Computed values

Formula & Symmetry & Functional & Computed band gap including spin-orbit coupling [eV] \\
\hline
Pt2SbS4 & I41/a & HSE & 0.00 \\
monoclinic Ca3AuAl3 & C2/m & r²SCAN & 0.00 \\
Ba4LaTa10O30 & Imm2 & r²SCAN & 0.00 \\
tetragonal YIr4Sn6 & I-42m & r²SCAN & 0.00 \\